| Formula | Space group | System | Theory | Result |
|---|---|---|---|---|
| Co4FePtNi12 | P-1 | - | DFT (r2SCAN) | electronic DOS in a window of about ±0.4 eV centered on the Fermi energy 0.933 states/eV per atom; degree of spin polarisation around E_F -70.03 %; maximum site-projected spin moment 3.092 Bohr magnetons; energy relative to the composition-weighted average of Co2FeNi6 and Co2PtNi6 in their C2/m forms 2.715 meV/atom |
| IrRhNi2 | I-4m2 | Au substituting for Ir, 1 in 9 | DFT (PBEsol) | electronic DOS in a window of about ±0.4 eV centered on the Fermi energy 1.391 states/eV per atom |
| LaScCu4 | P6/mmm | neutral H interstitial, 24-atom cell | hybrid DFT (HSE06) | electronic DOS in a window of about ±0.4 eV centered on the Fermi energy 0.559 states/eV per atom |
| Ba4BiP | P4/mmm | - | r2SCAN+rVV10 | electronic DOS in a window of about ±0.4 eV centered on the Fermi energy 0.603 states/eV per atom |
| Ti2Pt2S5O3 | Cm | - | hybrid DFT (HSE06) | electronic DOS in a window of about ±0.4 eV centered on the Fermi energy 0.060 states/eV per atom |
| EuPtSi | P2_13 | neutral Eu-on-Pt antisite, cell size N_atoms = 24 | DFT (PBEsol) | electronic DOS in a window of about ±0.4 eV centered on the Fermi energy 2.198 states/eV per atom; degree of spin polarisation around E_F 82.69 %; total magnetization of the cell 62.84 Bohr magnetons; maximum site-projected spin moment 6.796 Bohr magnetons |
| HfFePtAl | F-43m | In substituting for Al, 1 in 8 | vdW-DF2 | electronic DOS in a window of about ±0.4 eV centered on the Fermi energy 0.475 states/eV per atom; degree of spin polarisation around E_F 52.74 %; total magnetization of the cell 7.941 Bohr magnetons; maximum site-projected spin moment 1.146 Bohr magnetons |
| ordered Mg1.5Zn1.5La | R3m | - | hybrid DFT (HSE06) | electronic DOS in a window of about ±0.4 eV centered on the Fermi energy 0.352 states/eV per atom |
| YNiZn11 | P-1 | neutral Ni-on-Zn antisite (next to 1 Ni, 2 Y and 9 Zn), cell size N_atoms = 26 | HISS | electronic DOS in a window of about ±0.4 eV centered on the Fermi energy 0.317 states/eV per atom |
| rutile VO2 | P4_2/mnm | - | optB88-vdW | electronic DOS in a window of about ±0.4 eV centered on the Fermi energy 0.539 states/eV per atom; degree of spin polarisation around E_F 83.26 %; maximum site-projected spin moment 1.018 Bohr magnetons |
| Sb3Se4 | R-3m | - | DFT (LDA) | electronic DOS in a window of about ±0.4 eV centered on the Fermi energy 0.399 states/eV per atom |
| Pt5SiBi | P4/mmm | neutral Pt vacancy (11-fold site), 28-atom cell | r2SCAN+SOC | electronic DOS in a window of about ±0.4 eV centered on the Fermi energy 0.417 states/eV per atom |